Crystal, Case, Theory, Remark, Result, experiment
Y3Si5 on Si(110), -, r2SCAN with HSE06 band edges, this method failed its lab check, n-type Schottky barrier 0.42 eV; p-type Schottky barrier 0.70 eV, -
ScPtSb(110) [F-43m] on YScO3(100) [Pnma], -, r2SCAN+rVV10 with HSE06 band edges, -, valence band offset E_v(film) − E_v(substrate) 4.09 eV; conduction band offset E_c(film) − E_c(substrate) -1.44 eV, -
ML GaS on a Td-WTe2 electrode, -, r2SCAN+rVV10 with HSE06 band edges, "this method failed a lab check: a barrier's change between two contacts, against spectra", n-type Schottky barrier 1.172 eV; p-type Schottky barrier 2.102 eV, -
ZrGe2/In2AsP(001) metal-semiconductor junction, -, DFT-r2SCAN, -, interfacial energy γ -0.18 J m-2, -
"interfacial Cl interstitial, NiGe(101) on Ge(111)", at a coverage of 1.79 × 10¹⁴ atoms cm⁻², DFT-r2SCAN, another sort of site lies lower; the Fermi level reaches a band edge; a lone dopant may differ; an idealized interface; this method failed its lab check, change in the conduction-band Schottky barrier with dopant segregation (doped − undoped) 0.11 eV, -
MoS2(0001) [R3m] with a ScAl3N4(010) [Cm] [wurtzite (11-20)] overlayer, -, r2SCAN+rVV10, -, ideal work of separation (W_sep) 0.44 J m-2; minimum distance across the interface d_min 2.85 angstrom; interface dipole Δ -0.28 eV, -
S in place of Si at the interface of MoSi2(001) on Si(110), 1.59×10¹⁴ per cm², DFT-HSE06, the contact is strongly strained; an idealized interface; the same calculation in r2SCAN failed its lab check, energy change on moving the impurity from the main interface site to a substitutional site in the silicon interior 2.16 eV; energy for Si-site substitution in the second atomic layer of Si with respect to the main interfacial site 0.51 eV; energy with respect to the main interfacial site when replacing Si in the first atomic layer of silicon 0.00 eV; energy at the Si site in bulk MoSi2 relative to the main interface site 1.80 eV, -
"a-SiO2/largely crystalline HfO2 with a mixed BaO_x–WO_x layer (50% Ba, 50% W)", -, r2SCAN with HSE06's opening, a learned potential made the glass, calculated energy gap of the slab 4.099 eV, -
junction between CdS and CdS0.8125Se0.0625Te0.125 on InP(001), -, HSE06 + spin-orbit coupling, -, conduction band offset E_c(second layer) − E_c(first layer) -0.008 eV; valence band offset E_v(first layer) − E_v(second layer) -0.476 eV; calculated band gap E_g of the first layer 2.092 eV; calculated band gap E_g of the second layer 1.607 eV, -
YSi/In2AsP(001) metal-semiconductor junction, -, r2SCAN with HSE06 band edges, this method failed a lab check: a barrier's change between two contacts on one III–V crystal; this method failed a lab check: a barrier's change between two nitrides or other such compounds on Si or Ge, n-type Schottky barrier -0.12 eV; p-type Schottky barrier 0.87 eV, -
Os(0001)/W-ended CuAl2-type W2B(001), -, r2SCAN+rVV10, -, separation work 6.32 J m-2; work of adhesion W_ad (at most 2γ_metal) 6.32 J m-2; contact angle (CA) 43 degrees; interfacial spacing d 2.23 angstrom, -
P63/mmc Nb2AlC(0001) on P-3m1 Ge2Sb2Te5(0001), -, r2SCAN+rVV10 with HSE06 band edges, this method failed a lab check: a barrier's change between two metals on one substrate, n-type Schottky barrier -0.06 eV; p-type Schottky barrier 0.40 eV, -
LaTa/Al2O3, -, DFT-r2SCAN, a learned potential made the glass; this method failed a lab check: effective work function on HfO₂, gate electrode EWF 3.385 eV, -
HfC on GaN(000-1), -, DFT-r2SCAN, -, interfacial energy γ 0.08 J m-2, -
"largely disordered AuZn/ZrO2, interfacial oxygen 4.5 nm⁻²", -, r2SCAN with HSE06 band edges, a learned potential made the glass; doubtful, p-type Schottky barrier 2.96 eV, -
InGaAs2(100) [P-4m2] [zincblende (110)] with a K2Pt(110) [Fm-3m] overlayer, -, r2SCAN+rVV10, -, ideal work of separation (W_sep) 1.06 J m-2; minimum distance across the interface d_min 2.45 angstrom; interface dipole Δ -2.62 eV, -
Pa-3 MgSe2(110) on R-3m YOF(0001), -, r2SCAN+rVV10, -, ideal work of separation (W_sep) 0.59 J m-2; minimum distance across the interface d_min 1.85 angstrom; interface dipole Δ 1.14 eV, -
W5Si3(110) [I4/mcm] with a Ca(110) [Fm-3m] overlayer, -, r2SCAN+rVV10, -, ideal work of separation (W_sep) 2.31 J m-2; minimum distance across the interface d_min 2.89 angstrom; contact potential difference Φ(film) − Φ(substrate) -1.80 eV, -
Hf0.7Ta0.3O2.15/GaN, -, r2SCAN with hybrid band edges, a learned potential made the glass; this method failed a lab check: barrier for electrons, conduction-band offset ΔE_c (insulator relative to the semiconductor) 1.465 eV, -
Mg2Si(111) [Fm-3m] with a MoP2(111) [Cmc21] overlayer, -, r2SCAN+rVV10 with HSE06 band edges, this method failed a lab check: a barrier's change between two metals on one substrate, n-type Schottky barrier 0.10 eV; p-type Schottky barrier 0.44 eV, -
CdS(110) [F-43m] on CuInSe2(110) [I-42d], -, r2SCAN+rVV10 with HSE06 band edges, -, valence band offset E_v(film) − E_v(substrate) -1.12 eV; conduction band offset E_c(film) − E_c(substrate) 0.25 eV, "the interface of CdS with CuInSe2: valence band offset 0.8 eV (CuInSe2's edge is the higher, film, Cu-poor polycrystalline CuInSe2, chemical-bath CdS, S/Se intermixed interface, photoelectron spectroscopy), conduction band offset 0.31 eV (in size, (001) face, CdS on decapped CuInSe2(001), photoemission)"
CuZn(110)/MnP-type PtSi(011), -, r2SCAN+rVV10, -, separation work 2.28 J m-2; work of adhesion W_ad (at most 2γ_metal) 2.28 J m-2; contact angle (CA) 66 degrees; interfacial spacing d 1.83 angstrom, -
RhIn/β-Ga2O3(001) metal-semiconductor junction, -, r2SCAN with HSE06 band edges, this method failed its lab check, n-type Schottky barrier 1.27 eV; p-type Schottky barrier 2.91 eV, -
junction between Si0.5625Ge0.4375 and Si0.875Sn0.125 on Si0.5Ge0.5(001), -, HSE06 + spin-orbit coupling, -, conduction band offset E_c(second layer) − E_c(first layer) -0.107 eV; valence band offset E_v(first layer) − E_v(second layer) -0.005 eV; calculated band gap E_g of the first layer 0.955 eV; calculated band gap E_g of the second layer 0.844 eV, -
Ga2Te5(101) [I4/m] with a Cu3Ge(001) [Pmmn] overlayer, -, r2SCAN+rVV10 with HSE06 band edges, this method failed a lab check: a barrier's change between two metals on one substrate, n-type Schottky barrier 0.64 eV; p-type Schottky barrier 0.85 eV, -
P63/mmc WSe2(0001) on Pnna SnWO4(010), -, r2SCAN+rVV10 with HSE06 band edges, -, valence band offset E_v(film) − E_v(substrate) 0.38 eV; conduction band offset E_c(film) − E_c(substrate) 0.02 eV, -
C(111) [Fd-3m] with a Ti5Si3(0001) [P63/mcm] overlayer, -, r2SCAN+rVV10, -, minimum distance across the interface d_min 2.01 angstrom, -
junction between Al0.3125Ga0.6875N and GaN on GaN(0001), -, HSE06 + spin-orbit coupling, this method failed a lab check: barrier for holes, valence band offset E_v(first layer) − E_v(second layer) -0.239 eV, -
"CoSi2/Si(001) metal-semiconductor junction, with segregated Mo", -, r2SCAN with HSE06 band edges, this method failed its lab check, n-type Schottky barrier 0.61 eV; p-type Schottky barrier 0.51 eV, -
SrZnO2(001) [Pnma] with an YB6(111) [Pm-3m] overlayer, -, r2SCAN+rVV10, this method failed a lab check: work of separation, ideal work of separation (W_sep) 1.43 J m-2, -
junction between Si and Si0.46875Ge0.53125 on Si0.46875Ge0.53125(001), -, HSE06 + spin-orbit coupling, -, conduction band offset E_c(second layer) − E_c(first layer) 0.470 eV; valence band offset E_v(first layer) − E_v(second layer) -0.277 eV; calculated band gap E_g of the first layer 0.772 eV; calculated band gap E_g of the second layer 0.964 eV, -
La2O2Se(0001) [P-3m1] with a LaMg3(111) [Fm-3m] overlayer, -, r2SCAN+rVV10, this method failed a lab check: work of separation, ideal work of separation (W_sep) 1.06 J m-2, -